Computed values

* gas-phase reaction AlH(CH3)Br → AlHBr + CH3: a collision-limit estimate on PBE0-D3(BJ) with Lindemann falloff (remark: not checked against measurements) log10(k$_{max}$ / s⁻¹) at 300 °C in 100 Pa N$_2$, with k$_{max}$ an upper bound on the rate constant -13.1
* NiAl (space group Pm$\bar{3}$m), vacancy-assisted Fe migration, substituting for Ni, as a complex with a vacant Ni site: optB86b-vdW on r²SCAN geometries magnetic moment of Fe at the transition state 0.53 Bohr magnetons